{"compound": "clean Cu(111) surface", "system": "surface Cu atom (bonded to 9 Cu, and to F of the adsorbate; 0.1 Å above the adsorbate-free surface's top heavy atom; one of 2 alike) beside intact adsorbed GaF3, adsorbate coverage of 1.14 per nm²", "method": "RPBE ΔSCF on r²SCAN+rVV10 geometries", "remark": "its lab check passed, but had no case like this", "binding energy of the Cu 2p3/2 photoemission line (zero at the Fermi level, calibrated using one measured line) [eV]": 932.35, "binding energy offset of the copper 2p3/2 photoemission peak from the substrate's own peak [eV]": -0.46}